Compound; Symmetry; Case; Theory; Remark; Result
the reaction NiCl2* + Al* → AlCl* + NiCl* on Al-terminated NiAl(100); -; -; harmonic transition-state theory on r²SCAN+rVV10//rev-vdW-DF2; "the same calculation in rev-vdW-DF2 missed its lab check on barriers; the saddle is only one stage's, and another may be higher; DFT didn't follow the whole path"; "log10 of the forward rate constant in s⁻¹ (200 °C, per site at unit coverages) 5.0; log10 of the forward rate constant in s⁻¹ (300 °C, per site at unit coverages) 6.4; log10 of the forward rate constant in s⁻¹ (400 °C, per site at unit coverages) 7.4; log10 of the backward rate constant in s⁻¹ (300 °C, per site at unit coverages) 8.3"
monoclinic gallium oxide; -; indium–zinc defect pair (In_Ga–Zn_Ga), 0 charge state, S = 1/2, on a 4-fold coordinated Ga site (mean Ga–O distance 1.84 Å) and a 6-fold one (mean Ga–O distance 2.00 Å), near-Cs symmetry; DD-PBE0 on HSE06 geometries; -; "net spin on all the Ga atoms -0.02 electrons; net spin on all the In atoms 0.00 electrons; net spin on all the O atoms 1.00 electrons; net spin on all the Zn atoms 0.01 electrons"
zincblende boron nitride; -; substitutional magnesium on the boron site, charge +1, spin 1, about C3v symmetry, nucleus: N with 3 B at 1.51 to 1.53 Å and 1 Mg at 1.85 Å, with the most spin, mean of 3 alike; DFT-HSE06; probably depends on the cell's size; "principal ¹⁴N hyperfine value (smallest in size) -1.91 MHz; principal ¹⁴N hyperfine value (middle in size) -2.55 MHz; principal ¹⁴N hyperfine value (largest in size) 23.0 MHz; core-polarization part of the isotropic ¹⁴N hyperfine coupling -8.69 MHz"
unmodified iridium (111); -; ordered monolayer of the carboxylic acid C11H5F17O2 (R-COOH → RCOO* + ½ H2, R = 1H,1H,2H,2H-perfluorodecyl), grafting density 2.24 molecules/nm², 1 per simulation cell; optB88-vdW on rev-vdW-DF2 geometries; "this kind of calculation missed its lab check; such changes were mostly too negative; noisy by about 0.05 eV"; change in work function on coating -1.00 eV
NaTaO₃ with the perovskite structure; -; (111) film at 0% biaxial strain, space group Pnma, pseudocubic axes a ≤ b ≤ c, single domain at 0 K and fixed strain; DFT (LDA); "the same calculation in r2SCAN+rVV10 missed its lab check; functionals give different space groups; the soft mode is very sensitive to the pseudopotentials"; "mean static permittivity 112; static permittivity normal to the film 106; static permittivity along a 104; static permittivity along b 104; static permittivity along c 128"
one Pt adatom on strained Ru(0001) (εxx = εyy = +1.5%); -; -; r²SCAN+rVV10; -; "distance to the nearest Ru atom (at its lowest site) 2.51 Å; height above the clean surface's outermost atom (at its lowest site) 1.84 Å; Bader charge (at its lowest site) -0.42 e; magnitude of its Hirshfeld spin moment (at its lowest site) 0.00 μB; energy in the hcp hollow less that in the fcc hollow -0.337 eV"
ditantalum silicide (Ta₂Si); No. 140; freestanding nanowire (growth direction [110], diameter 0.65 nm), longitudinal transport at 300 K, one 18-atom Ta₁₂Si₆ unit per period; DFT-r2SCAN; "not checked against measurements; magnetic here, unlike the bulk, perhaps spuriously; gapped, so only thermal carriers conduct and the value is very unsure"; "ballistic conductance 0.230 G₀; ballistic conductance per cross-sectional area 0.0539 ×10¹⁵ S/m²; ratio to the bulk's ballistic conductance per area 0.132; ratio to the bulk's conductivity (at the same constant relaxation time) 0.0836"
an O vacancy with added H near the interface of SiO2 on the polar faces of 4H-SiC; -; 5.0 Å into the amorphous SiO2 from interface 1, the Si face, (0001), of 4H-SiC against SiO2; HISS; "one site in one model; not checked against measurements"; passivation reaction energy (negative if exothermic) exchanging atoms with H2 molecules (Fermi level at mid-gap of 4H-SiC) 0.06 eV
AlSb; F-43m; Ga on Al's site at the Al core of the 30° Shockley partial, Burgers vector 1/6⟨112⟩, line along ⟨110⟩, glide plane (111), core structure: glide set, with its core atoms paired along the line, one defect per 17.5 Å of line; HSE06 on r²SCAN geometries; the same calculation in r2SCAN missed its lab check in Si; binding energy to the dislocation (positive if they attract, charge 0) 0.18 eV
one adsorbed iridium atom at a step with a triangular microfacet (B type) on the (111) surface of silver; -; -; r²SCAN+rVV10; "this method missed its lab check on barriers; the adatom is metastable, as it's lower once it enters or rearranges the surface; functionals disagree on its spin"; "hopping barrier on the upper terrace 0.022 eV; hopping barrier along the step's foot 0.545 eV; barrier for descending the step by a hop, from its upper edge 0.642 eV; Ehrlich-Schwoebel barrier by a hop (descent saddle less terrace saddle) 0.605 eV; barrier for descending the step by exchange, from its upper edge 0.000 eV; Ehrlich-Schwoebel barrier by exchange (descent saddle less terrace saddle) -0.037 eV"
monoclinic zirconia; -; oxygen interstitial, net spin moment: 0 μB for charge 0, 1 μB for charge -1; DD-r²SCAN; "a lower electronic state was found; one charge is never the lowest (negative U); such values missed their lab check"; vertical photoionization energy (electron release from charge -1) 5.84 eV
SnSSe-GaSe heterobilayer in AbbA BcA stacking with SnSSe uppermost, its Se atoms at the interface, Sn in the middle and S outermost; -; stacking written from the bottom layer up, anion sites capitalized, lattice mismatch fully accommodated by strain; rev-vdW-DF2; not checked against measurements; "electrostatic potential step (vacuum above minus below) -427.7 mV; interlayer shear mode of rigid layers 14.4 cm-1; interlayer breathing mode of rigid layers 27.4 cm-1"
Pca2₁ Hf₀.₅Zr₀.₅O₂:N (3.12% anion-site substitution, 1.56% of O sites vacant for charge compensation); -; (111) thin film, in-plane biaxial strain +2%, one Hf₁₆Zr₁₆O₆₁N₂ quasirandom supercell, homogeneous ferroelectric switching along the Pbcm path in which O²⁻ penetrates the cation planes; DFT-PBEsol; not checked against measurements; "switching barrier 175.6 meV per formula unit; energy of the reversed state relative to the start, with the dopants left in place 11.2 meV per formula unit; spontaneous polarization (half the charge switched along c) 70.1 μC/cm²"
Ga-Zn-O in the amorphous phase (Ga:Zn at. ratio 1:1); -; "O atom (bonded to 1 Ga and 2 Zn; 3.83 Å from the defect) at an O vacancy (charge 0; the missing O was bonded to 1 Ga and 2 Zn; nearest metals Ga at 1.4 Å, Zn at 1.5 Å, Zn at 1.8 Å, Ga at 3.3 Å and Ga at 3.4 Å)"; DFT-r2SCAN; "not checked against measurements; a learned potential made the glass; with the core hole its sign may differ"; "initial-state O 1s binding-energy shift (relative to its element's mean in the defect-free film) -0.04 eV; initial-state O 1s binding-energy shift (relative to the same atom without the defect) -0.02 eV"
AlIr; No. 221; vacancy-mediated cadmium diffusion, replacing iridium, with an iridium-site vacancy as its partner; optB86b-vdW on r²SCAN geometries; not checked against measurements; solute-vacancy binding energy (positive if they attract) 0.10 eV
amorphous oxide with a metal composition of In:Ga:Zn = 10:1:1; -; "In atom (neighbours O at 2.13, 2.15, 2.18, 2.36 and 2.41 Å; H at 1.84 Å; nearest metal In at 3.00 Å; 1.84 Å from the defect) at an O vacancy holding one H (charge -1; as H on metal; the missing O was bonded to 3 In; nearest metals In at 1.8 Å, In at 2.2 Å, In at 2.2 Å, In at 2.9 Å and In at 3.6 Å)"; LAK on r²SCAN geometries; "such values missed their lab check, which had only other elements; a learned potential made the glass; it may ionize in a larger cell; metals trap two of the electrons, and in HSE06 such forms are almost never as stable as charge +1"; "quadrupole coupling C_Q of ¹¹⁵In 153 MHz; field-gradient asymmetry η 0.26"